Calculated properties

crystal; symmetry; case; method; remark; result
CaF2-type cobalt disilicide; -; -; GFN1-xTB (tight binding); without LO-TO splitting; highest phonon wavenumber at q = 0 (without LO–TO splitting) 336 1/cm
MgAg2In; Fm-3m; -3% uniaxial strain along [111]; PBE; doubtful: the k-mesh, or the interpolation on it, may be too coarse; "DOS within ~0.2 eV of E_F 0.212 states/eV per atom; average Fermi velocity 13.71 10⁵ m/s"
Ba2SrTi3O9; Pm; +2.4% biaxial strain in the (001) plane; PBEsol; doubtful; hole effective mass m_h* harmonically averaged over directions 1.198 m0
ordered Si2.5Ge0.5N4; Pm; +1.5% uniaxial strain along [100], other dimensions held; PBEsol; -; "hole effective mass m_h* harmonically averaged over directions 1.093 m0; axial stress under uniaxial loading (tensile positive) 5.548 GPa"
ZrSi2O6; C222; -; PBEsol; -; "mass per unit volume 2.613 g cm⁻³; avg. NN distance r_NN 1.660 Å; unit-cell parameter a 5.188 Å; unit-cell parameter b 9.919 Å; lattice parameter c 6.011 Å; mean distance between the zirconium site and the 4 closest atoms 1.948 Å"
AlBAs2; R3m; +2.4% uniaxial strain along [1-100]; PBE; -; theoretical direct band gap 0.242 eV
Li2TaAsO6; P4/m; on the lattice of Li2TaNbO6; GW (G₀W₀@PBE); -; theoretical band gap 1.39 eV
Au2N3I; R-3m; -; PBEsol; -; "mass per unit volume 9.468 g cm⁻³; avg. NN distance r_NN 2.129 Å; unit-cell parameter a 6.475 Å; lattice parameter c 16.32 Å; mean distance between the nitrogen site and the 3 closest atoms 2.110 Å"